DFT results

According to r2SCAN, the (100) surface of epsilon-Ag3Sn (space group Pmmn) (4.8 Å film) has a N(E) within ~0.2 eV of E_F of 0.434 states/eV per atom.
According to PBEsol, the (010) surface of AuLiAsCl (space group Pmmn) (11.9 Å thick film) has a N(E) within ~0.2 eV of E_F of 0.231 states/eV per atom.
At the PBE level, Sn2CGe (space group R3m) shows a N(E) within ~0.2 eV of E_F of 0.190 states/eV per atom and a mean Fermi speed of 4.474 10⁵ m/s.
At the revPBE+D3(BJ) level, the (11-20) surface of Si2CGe (space group R3m) (5.3 Å thick film) shows a N(E) within ~0.2 eV of E_F of 0.485 states/eV per atom.
According to r2SCAN, the (110) surface of AlCuCo (space group F-43m) (3.9 Å thick film) has a N(E) within ~0.2 eV of E_F of 0.579 states/eV per atom, a spin polarisation of the electronic states near the Fermi level of -16.79 % and a largest local spin magnetic moment μ_spin of 1.588 μ_B.
At the PBE level, a (110) film of NbC (about 13 Å thick, with W for the outermost Nb) shows a N(E) within ~0.2 eV of E_F of 0.382 states/eV per atom.
According to r2SCAN, the (100) surface of RuAsN (space group Pmn21) (8.5 Å thick film) has a N(E) within ~0.2 eV of E_F of 0.376 states/eV per atom.
According to PBE, the (100) surface of NbTiSi2 (space group Immm) (7.1 Å thick film) has a N(E) within ~0.2 eV of E_F of 0.691 states/eV per atom.
At the PBEsol level, the (100) surface of PtNiAl2 (space group Pmn21) (6.2 Å film) shows a N(E) within ~0.2 eV of E_F of 0.397 states/eV per atom.
At the PBEsol level, Ni3C (space group R-3c) shows a N(E) within ~0.2 eV of E_F of 0.649 states/eV per atom.
According to PBEsol, the (001) surface of V4GaS8 (space group F-43m) (9.6 Å film) has a N(E) within ~0.2 eV of E_F of 0.540 states/eV per atom, a spin polarisation of the electronic states near the Fermi level of 4.79 % and a largest local spin magnetic moment μ_spin of 0.961 μ_B.
According to WC, the (111) surface of OsRb2Br6 (space group Fm-3m) (11.9 Å thick film) has a N(E) within ~0.2 eV of E_F of 0.587 states/eV per atom, a spin polarisation of the electronic states near the Fermi level of -98.98 % and a largest local spin magnetic moment μ_spin of 1.301 μ_B.
At the PBE level, Fe3Si (space group Fm-3m) (remark: doubtful) shows a N(E) within ~0.2 eV of E_F of 0.699 states/eV per atom and a spin polarisation of the electronic states near the Fermi level of -21.09 %.
At the PBEsol level, the (010) surface of GaNi2As (space group Pmc21) (17.0 Å thick film) shows a N(E) within ~0.2 eV of E_F of 0.375 states/eV per atom.
According to LDA, the (11-20) surface of Mo3CrC2N2 (space group P-6m2) (5.6 Å thick film) (remark: doubtful) has a N(E) within ~0.2 eV of E_F of 0.781 states/eV per atom.
According to r2SCAN+rVV10, a sheet of TiSSe (space group P63mc) (4 layers) has a N(E) within ~0.2 eV of E_F of 0.196 states/eV per atom.